Calculated properties

compound & symmetry & case & theory & remark & result \\
\hline
calcium pyrotantalate (Ca2Ta2O7) & #12 & chlorine-for-oxygen substitution (Cl_{O}), Wyckoff position 8j (0.23, 0.16, 0.21), chemical potential limit giving the lowest defect formation energy & r2SCAN with HSE06 band edges & - & E_form (EF at midgap) 0.53 eV \\
SnCsPS4 & #62 & - & r2SCAN+SOC & - & S (undoped, 900 K) -107 uV/K \\
barium zinc fluoride (BaZnF4) & #36 & interstitial zinc (Zn_{i}), in the growth environment that most promotes this defect & r2SCAN with HSE06 band edges & further charges may be stable & E_form (EF at midgap) -0.48 eV \\
BaAgSF & P4/nmm & - & r2SCAN+SOC & - & intrinsic conductivity per unit relaxation time (σ/τ) at T = 900 K 5.7e-05 ×10¹⁸ per Ω m s \\
silver metaphosphate (AgPO3) & #14 & cadmium-for-silver substitution (Cd_{Ag}), in the growth environment that most promotes this defect & r2SCAN with HSE06 band edges & - & E_f(q = +1, EF = E_VBM) -0.63 eV \\
PdAgF4 & #140 & - & r²SCAN & - & spin-wave stiffness 113 meV Å²; exchange constant A 0.56 pJ/m \\
ordered ZnTe0.5S0.5 & #8 & - & r²SCAN & - & rms displacement of S along the a axis at 298 K 0.094 angstrom; root mean square displacement (RMSD) of S along the crystallographic b axis at 298 K 0.096 angstrom; root mean square atomic displacement (S, ∥ c, 298 K) 0.099 angstrom \\
wurtzite boron phosphide & #186 & oxygen-for-phosphorus substitution (O_{P}) & HSE06 & - & trap level Et − Ev (0/−) 1.58 eV; trap depth Ec − Et (0/−) 0.13 eV \\